1. β-Si3N4(0001) with 6.0 OH and 6.0 NH per nm², carrying the product of O-H* + MoOF4 → O-MoOF3* + HF, reaction MoOF3* + H2 → MoHOF2* + HF, 1.50 nm² cell: HSE06-D3(BJ)//r²SCAN+rVV10 with a ωB97M-V cluster correction (remark: not checked against measurements; the precursor's own reaction is doubtful; the slab has a lower form) transition-state energy (relative to the separated reactants) 1.59 eV, reaction energy (from the separated reactants to the adsorbed products) 0.56 eV, reaction energy (from the separated reactants to the separated products) 1.22 eV, desorption energy of the gaseous product 0.66 eV
2. clean ruthenium (0001) surface, reaction AlMe2(OiPr) → AlMe(OiPr)* + Me* (AlMe2(OiPr) = isopropoxodimethylaluminium) at a full inhibitor layer of bis(dimethylamino)dimethylsilane (bound by SiMe2(NMe2)2 → SiC6H17N2* + ½ H2; 1.9 per nm²), 1.57 nm² cell: r²SCAN+rVV10 (remark: not checked against measurements; from a constrained structure, not a true saddle; the inhibitors move aside, over an unknown barrier; the top may be a constrained point on the way into the layer) transition-state energy (relative to the separated reactants) -0.59 eV
3. amorphous Al2O3 with 7.2 OH per nm², reaction [C2H5S2]* + MoO2Cl2 → Cl* + [C2H5S2]MoO2Cl at a full inhibitor layer of 1,2-ethanedithiol (bound by ethanedithiol + OH* → C2H5S2* + H2O; 2.7 per nm²), less one molecule per cell,, 1.11 nm² cell: rev-vdW-DF2//r²SCAN+rVV10 (remark: not checked against measurements; one patch of a glass that a learned potential made; the slab has a lower form) transition-state energy (relative to the separated reactants) -0.60 eV, activation barrier (from the adsorbed state) 0.71 eV, reaction energy (from the separated reactants to the adsorbed products) -1.18 eV, reaction energy (from the separated reactants to the separated products) -0.26 eV
4. amorphous HfO<sub>2</sub> with 6.7×10¹⁴ OH/cm², reaction O-H* + HfCp2Me2 → O-Hf(C5H5)2Me* + CH4 (HfCp2Me2 = bis(cyclopentadienyl)dimethylhafnium) at a full inhibitor layer of acetylacetone (enol) (bound by Hacac + OH* → C5H7O2* + H2O; 3.3 per nm²), less one molecule per cell,, 1.19 nm² cell: r²SCAN+rVV10 (remark: not checked against measurements; a higher saddle may lie on the way; a spectator ligand has slipped on or left its metal; an unconfirmed saddle; one patch of a glass that a learned potential made) transition-state energy (relative to the separated reactants) 1.84 eV, activation barrier (from the adsorbed state) 2.46 eV, shift of the transition-state energy by the inhibitor (inhibited less uninhibited surface, each at its best site) 2.27 eV
5. clean molybdenum (110) surface, reaction [C5H7O2]* + Mo(CO)6 → [C5H7O2]Mo(CO)5* + CO at a full inhibitor layer of acetylacetone (enol) (bound by Hacac → C5H7O2* + ½ H2; 3.3 per nm²), 1.54 nm² cell: rev-vdW-DF2//r²SCAN+rVV10 (remark: not checked against measurements; an unconfirmed saddle) transition-state energy (relative to the separated reactants) 1.91 eV, activation barrier (from the adsorbed state) 2.28 eV
6. SiO<sub>2</sub> in non-crystalline form, reaction Si-O + HCl → Si-Cl + H-O of one molecule with one Si-O bond, lowest found in a search over such bonds: PBE0-D3(BJ) on r²SCAN+rVV10 geometries (remark: barely checked against measurements; a learned potential made the glass; probably about 0.2 eV too low, to judge by coupled cluster on molecules; a higher saddle may lie on the way) transition-state energy (relative to the free gas and the empty glass) 0.70 eV
7. TiN(111) surface with a full O monolayer at bulk-continuation N sites, one in three O present as O-H, reaction O-[C5H13O2Si]* + Ru(EtCp)2 → O-Ru(EtCp)* + [C5H13O2Si]EtCp (Ru(EtCp)2 = bis(ethylcyclopentadienyl)ruthenium) at a full inhibitor layer of trimethoxy(propyl)silane (bound by Si(nPr)(OMe)3 + H* → SiC5H13O2* + CH4O; 1.8 per nm²), 1.62 nm² cell: r²SCAN+rVV10 (remark: not checked against measurements; a surface atom is drawn up, over an unknown barrier; from a constrained structure, not a true saddle; other bonds change too) transition-state energy (relative to the separated reactants) 5.37 eV, activation barrier (from the adsorbed state) 6.21 eV
8. amorphous Si<sub>40</sub>O<sub>70</sub> (SiOₓ, x = 1.75), reaction Si-Si + H2O → Si-OH + H-Si of one molecule with one Si-Si bond, at one 2.32 Å bond picked for a low transition state and as typical, with the attacked Si bonded to 3 O and 1 Si, and the leaving Si to 3 O and 1 Si at angles of 103°, 111° and 119° to the bond: r²SCAN+rVV10 (remark: barely checked against measurements; the glass is a bond-switching model; other bonds change too; probably about 0.2 eV too low, to judge by coupled cluster on molecules) transition-state energy (relative to the free gas and the empty glass) 1.52 eV, activation barrier (from the molecule's lowest state beside the bond) 2.05 eV
9. bare Cu(111), reaction [C4H9S]* + HfI4 → I* + [C4H9S]HfI3 at a full inhibitor layer of butanethiol (bound by BuSH → C4H9S* + ½ H2; 6.1 per nm²), less one molecule per cell,, 1.48 nm² cell: r²SCAN+rVV10 (remark: not checked against measurements; from a constrained structure, not a true saddle) transition-state energy (relative to the separated reactants) 0.70 eV, activation barrier (from the adsorbed state) 1.36 eV
10. clean tungsten (110) surface, reaction AlCl3 → AlCl2* + Cl* at a full inhibitor layer of (dimethylamino)trimethylsilane (bound by SiMe3(NMe2) → SiC5H14N* + ½ H2; 2.0 per nm²), less one molecule per cell,, 1.48 nm² cell: r²SCAN+rVV10 (remark: not checked against measurements) transition-state energy (relative to the separated reactants) -3.01 eV, activation barrier (from the adsorbed state) 0.11 eV, reaction energy (from the separated reactants to the adsorbed products) -3.07 eV
11. clean cobalt (0001) surface, reaction [C5H14NSi]* + Ru(EtCp)2 → EtCp* + [C5H14NSi]Ru(EtCp)* (Ru(EtCp)2 = bis(ethylcyclopentadienyl)ruthenium) at a full inhibitor layer of (dimethylamino)trimethylsilane (bound by SiMe3(NMe2) → SiC5H14N* + ½ H2; 2.0 per nm²), less one molecule per cell,, 1.47 nm² cell: r²SCAN+rVV10 (remark: not checked against measurements; from a constrained structure, not a true saddle) transition-state energy (relative to the separated reactants) 2.85 eV, activation barrier (from the adsorbed state) 4.13 eV
12. OSG (SiCOH) with one methyl group per Si atom (modeled as Si<sub>22</sub>C<sub>22</sub>O<sub>33</sub>H<sub>66</sub>), reaction Si-O + H2O → Si-OH + H-O of one molecule with one Si-O bond, at one 1.62 Å bond picked for a low transition state, with the attacked Si bonded to 3 O and 1 C, and the leaving O to 2 Si at an angle of 152° to the bond: rev-vdW-DF2 on r²SCAN+rVV10 geometries (remark: barely checked against measurements; the glass is a bond-switching model; probably about 0.2 eV too low, to judge by coupled cluster on molecules) transition-state energy (relative to the free gas and the empty glass) 0.98 eV, activation barrier (from the molecule's lowest state beside the bond) 1.09 eV